Simulation summary

polar orthorhombic Hf0.5Zr0.5O2 (space group Pca2_1) with 6.25% of the cations replaced by Sc and 3.12% of the anions replaced by Cl, no applied stress, one quasirandom Hf15Zr15Sc2O62Cl2 supercell, single-domain homogeneous reversal, Pbcm-mediated, O crossing from one side of the cation planes to the other / DFT-LDA (remark: the same calculation in r2SCAN+rVV10 missed its lab check; real films switch at far lower fields) / ideal coercive field from the steepest point of the switching energy profile, forward 14.9 MV/cm / backward-switching intrinsic Ec, from the steepest gradient of the energy–polarization path 14.3 MV/cm
HfO2 (polar orthorhombic, No. 29) doped with La and Nb on 6.25% and 6.25% of the cation sites respectively, (001) thin film, in-plane biaxial strain 0%, one Hf28La2Nb2O64 quasirandom supercell, homogeneous ferroelectric switching along the polar/spacer layer-exchange path / r2SCAN+rVV10 (remark: this method missed its lab check; real films switch at far lower fields) / ideal coercive field from the steepest point of the switching energy profile, forward 12.7 MV/cm / backward-switching intrinsic Ec, from the steepest gradient of the energy–polarization path 27.5 MV/cm